crystal; case; method; remark; result
rutile GeO2 (P42/mnm) with a 4.17% W fraction on the Ge sublattice (1.5×10²¹ cm⁻³); periodic array of neutral dopants, at the undoped r2SCAN lattice, site symmetry mmm, no spin-orbit coupling; TASK on r2SCAN geometries; "not checked against measurements; another form is close in energy, and other methods may prefer it"; "total spin moment per impurity 2 μB; local magnetic moment of W 1.65 μB; spin magnetic moment on the atoms coordinating W -0.08 μB"
Pb-doped InAs (F-43m, 6.25% of In sites substituted, 1.1×10²¹ cm⁻³); periodic doping, neutral charge state, lattice vectors held at pristine r2SCAN+rVV10 values, SOC off; TASK on r2SCAN geometries; "not checked against measurements; its carriers are neither clearly free nor bound"; "total spin moment per impurity 0.80 μB; local magnetic moment of Pb 0.11 μB; spin magnetic moment on the atoms coordinating Pb 0.32 μB"